With r2SCAN, we obtain for a (100) slab of cubic InCa6O8 (Fm-3m, No. 225) (terminated by Ca2InO4 over O) a vacuum work function of 4.8 eV. Calculations on a (0001) slab of hexagonal chromium diboride (CrB2) (P6_3/mmc, No. 194) (terminated by B over B) with r2SCAN yield a vacuum work function of 5.5 eV. Experimentally, CrB2 (P6/mmm) has a work function of 3.18 eV.